First-principles data

Q: What does HSE06+D3(BJ) give for HfZr2S2Se4 (P3m1) (+0.75% biaxial strain in the (0001) plane)?
A: The calculated bandgap energy is 0.91 eV.

Q: What does HSE give for ordered Ba0.5Sr0.5Cu2 (Immm)?
A: The calculated bandgap energy is 0.00 eV.

Task: estimate the HSE result for ZrNbMo (Imma).
Answer: calculated bandgap energy 0.00 eV

Task: estimate the mBEEF result for Pd5Mg (P-62m) (on the lattice of Pd5Zn).
Answer: calculated bandgap energy 0.00 eV